Calculated properties

Ag2RhCl6 (R-3), neutral Rh vacancy, 36-atom cell / r2SCAN+rVV10 / N(E) within ~0.4 eV of EF 0.636 states/eV per atom
Ca-Pd-Au compound Ca3Pd2Au7 (C2/m) / MS0 / N(E) within ~0.4 eV of EF 0.355 states/eV per atom
zirconium titanium nitride (Zr5Ti2N7) (I4/mmm), substitutional tantalum impurity at the zirconium site (TaZr) (site 2 of 3), 10% Ta-doped / hybrid DFT (HSE06) / N(E) within ~0.4 eV of EF 0.324 states/eV per atom
Ta-Cu-Au-Zn compound Ta3CuAu2Zn6 (Cmmm) / DFT (PBEsol) / N(E) within ~0.4 eV of EF 0.368 states/eV per atom / Voigt–Reuss–Hill shear modulus 57.97 GPa / Young's modulus E in the Hill approximation 154.8 GPa / maximum phonon frequency at Γ (simulation cell) 205.2 1/cm / mixing energy relative to TaCuZn2 and TaAuZn2 in the P4/mmm structure -4.624 meV per atom / Voigt-Reuss-Hill Poisson ratio ν_VRH 0.335
Sc-Ni compound ScNi5 (P6/mmm), substitutional manganese impurity at the nickel site (MnNi) (6-fold site), 10% Mn-doped / MS2 / N(E) within ~0.4 eV of EF 0.835 states/eV per atom / spin polarization near the Fermi level -37.03 % / total spin moment per cell 6.798 Bohr magnetons / largest local spin magnetic moment μ_spin 3.297 Bohr magnetons
hafnium molybdenum germanide (HfMo11Ge4) (C2), mid pair / HSE12 / N(E) within ~0.4 eV of EF 0.365 states/eV per atom
Ca-Pt-In-Ga compound Ca2Pt3InGa4 (P-4m2), neutral indium-on-calcium antisite defect (InCa), 30-atom host supercell / HISS / N(E) within ~0.4 eV of EF 0.352 states/eV per atom
Ti5Cr3N8 (P4mm), C substituting for N (site 7 of 8), 12.5% C / DFT-LDA / N(E) within ~0.4 eV of EF 0.585 states/eV per atom / spin polarization near the Fermi level 9.97 % / total spin moment per cell 4.213 Bohr magnetons / largest local spin magnetic moment μ_spin 1.912 Bohr magnetons
A15 V3Ge (Pm-3n), Mo substituting for Ge, 1 in 8 / hybrid DFT (HSE06) / N(E) within ~0.4 eV of EF 0.748 states/eV per atom
Ti2Hf3C2N3 (R-3m), neutral hafnium vacancy defect (VHf) (next to 6 N), 40-atom host supercell / DFT (r2SCAN) / N(E) within ~0.4 eV of EF 0.240 states/eV per atom
niobium tin selenide (Nb6SnSe8) (P-3) / BEEF-vdW (remark: doubtful: the average over energy may be far from the value at the Fermi level itself, and can even change the other way) / N(E) within ~0.4 eV of EF 0.364 states/eV per atom
CaCu2O3 (Pmmn), Sc substituting for Cu, 25% Sc / hybrid DFT (HSE06) (remark: doubtful) / N(E) within ~0.4 eV of EF 0.121 states/eV per atom
TaNb3W8 (Cm) / DFT (r2SCAN) / N(E) within ~0.4 eV of EF 0.450 states/eV per atom / Voigt–Reuss–Hill shear modulus 121.5 GPa / Young's modulus E in the Hill approximation 317.0 GPa / mixing energy relative to TaW2 and NbW2 in the Cmcm structure 0.297 meV per atom / Voigt-Reuss-Hill Poisson ratio ν_VRH 0.304 / speed of sound (longitudinal, polycrystalline) 5.168 km/s
Ti-Nb compound TiNb15 (Pm-3m), neutral niobium vacancy defect (VNb) (site 1 of 4), 32-atom host supercell / OFR2 / N(E) within ~0.4 eV of EF 1.327 states/eV per atom
barium iron zinc oxide (Ba3Fe2ZnO9) (P-3m1), substitutional strontium impurity at the barium site (SrBa) (site 1 of 2), substitution level 1/6 / OFR2 / N(E) within ~0.4 eV of EF 0.246 states/eV per atom / spin polarization near the Fermi level -37.62 % / total spin moment per cell 12.34 Bohr magnetons / largest local spin magnetic moment μ_spin 2.356 Bohr magnetons
PdCu3N (Pm-3m) / DFT (r2SCAN) / N(E) within ~0.4 eV of EF 0.109 states/eV per atom
normal spinel nickel(II) aluminate / DFT (PBEsol) / N(E) within ~0.4 eV of EF 0.431 states/eV per atom / spin polarization near the Fermi level -99.96 % / largest local spin magnetic moment μ_spin 1.531 Bohr magnetons
NiAs-type AlP (P63/mmc), neutral P-on-Al antisite, 72-atom cell / HSE12s / N(E) within ~0.4 eV of EF 0.094 states/eV per atom
Ca-La-Ag-Ga compound Ca5LaAg4Ga2 (I4mm), far configuration / hybrid DFT (HSE06) / N(E) within ~0.4 eV of EF 0.557 states/eV per atom
Y-Ir-Bi compound YIrBi (P31m) / hybrid DFT (HSE06) / N(E) within ~0.4 eV of EF 0.347 states/eV per atom
lanthanum gold silicide (LaAuSi) (P6_3/mmc), substitutional copper impurity at the gold site (CuAu), 12.5% Cu-doped / HSE12s+SOC / N(E) within ~0.4 eV of EF 0.431 states/eV per atom
La5Sn3Cl (P63/mcm), Se substituting for Cl, 1 in 4 / r2SCAN+SOC / N(E) within ~0.4 eV of EF 0.725 states/eV per atom
AlBaAsPO8 (P3m1) / DFT (PBEsol) / N(E) within ~0.4 eV of EF 0.531 states/eV per atom / Voigt–Reuss–Hill shear modulus 36.07 GPa / Young's modulus E in the Hill approximation 93.38 GPa / maximum phonon frequency at Γ (simulation cell) 1006 1/cm / Voigt-Reuss-Hill Poisson ratio ν_VRH 0.294 / speed of sound (longitudinal, polycrystalline) 5.626 km/s
Hf5Sb3 (Fmmm), neutral Hf vacancy (4-fold site), 32-atom cell / DFT (r2SCAN) / N(E) within ~0.4 eV of EF 0.506 states/eV per atom
TiMo (Pmmn), neutral Ti-on-Mo antisite (8-fold site), 32-atom cell / optB88-vdW / N(E) within ~0.4 eV of EF 1.104 states/eV per atom
Ti-Pt-Sn compound TiPt12Sn3 (P4/mmm) / DFT (r2SCAN) / N(E) within ~0.4 eV of EF 0.336 states/eV per atom
inverse Heusler GaNiFe2 / OFR2 / N(E) within ~0.4 eV of EF 0.541 states/eV per atom / spin polarization near the Fermi level -14.11 % / largest local spin magnetic moment μ_spin 2.647 Bohr magnetons
Pt-Al compound Pt3Al (Pm-3m), substitutional gold impurity at the platinum site (AuPt), substitution level 1/24 / hybrid DFT (HSE06) / N(E) within ~0.4 eV of EF 0.472 states/eV per atom
Ba-Au-Ga-Al compound Ba2AuGa3Al4 (P-4m2), substitutional lanthanum impurity at the barium site (LaBa), substitution level 1/8 / hybrid DFT (HSE06) / N(E) within ~0.4 eV of EF 0.271 states/eV per atom
Mo-Ni-Ga compound MoNi14Ga (P4/mmm), neutral nickel vacancy defect (VNi) (site 1 of 5), 32-atom host supercell / DFT (r2SCAN) / N(E) within ~0.4 eV of EF 0.939 states/eV per atom / spin polarization near the Fermi level -56.10 % / total spin moment per cell 11.88 Bohr magnetons / largest local spin magnetic moment μ_spin 0.973 Bohr magnetons
Ta4V3 (P6/mmm), neutral V-on-Ta antisite (14-fold site), 28-atom cell / DFT (PBEsol) / N(E) within ~0.4 eV of EF 1.064 states/eV per atom
Sc-Rh-Pd-Zn compound Sc4Rh2PdZn (R-3m), substitutional titanium impurity at the scandium site (TiSc) (next to 1 Pd, 4 Rh and 3 Zn), substitution level 1/16 / HISS / N(E) within ~0.4 eV of EF 0.426 states/eV per atom